ScBi₃Se₆ in R3m, #160 by r²SCAN+rVV10 (remark: doubtful: it includes the strain energy of another functional's geometry) → formation energy -0.79 eV per atom
GaGe₅ in P-6m2, #187 by OFR2 (remark: doubtful: it includes the strain energy of another functional's geometry) → formation energy 0.41 eV per atom
K₂HgSiSSe₃ in Cm, #8 by TPSS (remark: doubtful: it includes the strain energy of another functional's geometry) → formation energy -0.77 eV per atom
Ga₂AlBN₄ in P3m1, #156 by PET-OMat-S (machine-learned potential) → formation energy -0.67 eV per atom
Cs3Bi3Te2SSe3 in Cm by PBEsol+D3 (remark: doubtful: it includes the strain energy of another functional's geometry) → formation energy -0.74 eV per atom
AgCuSn in Pmc2₁, #26 by PBEsol → formation energy 0.12 eV per atom
MgLu₂SiO₆ in R-3, #148 by LDA (remark: doubtful: it includes the strain energy of another functional's geometry) → formation energy -3.46 eV per atom
La₄Ni₂Zn₂BC in I4/mmm, #139 by r2SCAN → formation energy -0.26 eV per atom
BaZn2SiGe in Imm2 by LDA → formation energy -0.31 eV per atom
Cs₂MnI₅Br in I4mm, #107 by HSE06 → formation energy -1.12 eV per atom
Li5InO4 in C2/m by WC → formation energy -1.78 eV per atom
LiCa₂NS in P4/mmm, #123 by RPA@r²SCAN → formation energy -1.39 eV per atom